Simulation summary

Within DFT-HSE06, Zn2SrK2O4 (Pnna) is found to have a computed E_g (direct) of 3.77 eV and a computed electronic band gap E_g with SOC included of 3.76 eV.